1. Hf in place of one Ta atom 3.3 Å below the N-terminated ε-TaN(10-11) surface: BEEF-vdW on rescaled rev-vdW-DF2 geometries (remark: the same calculation in rev-vdW-DF2 missed its lab check on pure metals) Hf_Ta defect formation energy with chemical potentials from solid Hf and solid Ta -0.64 eV